Simulation summary

We ran r²SCAN+rVV10 on an F atom (in C5HCuF6O2; bonded to C; one of 6 alike) of the adsorbed product of the step Si-H* + Cu(hfac)2 → Si-Cu(hfac)* + Hhfac on H–Si(100)(2×1) with one Si–H bond per dimer atom (surface concentration Γ = 0.85 nm⁻²) (remark: the product may have lower forms) and found that its bond length F-C is 1.34 Å and its height above the adsorbate-free surface's top heavy atom is 6.0 Å.